First-principles data

Zr₃Pt₂AuAl₃ (P31m), substitutional Pd on the Pt site (Pd(Pt)), 1 out of 6 | r²SCAN | density of states within about 0.4 eV of the Fermi energy 0.487 states/eV per atom
CaAuAgIn (F-43m), neutral Ag-on-In antisite, 32-atom cell | HSE | density of states within about 0.4 eV of the Fermi energy 0.315 states/eV per atom